Simulation summary

With HISS, we obtain for self-trapped holes (a peroxide at charge +2) in amorphous Ga-Zn oxide (Ga:Zn = 1:1) (remark: a learned potential made the glass; not checked against measurements, and a related check on crystals missed) a (+2/0) transition level standard deviation over sites at the upper edge of the valence band of 0.24 eV and a standard deviation σ of the height of the (+2/0) defect transition level above the valence band edge, over sites at the VB top of 0.22 eV.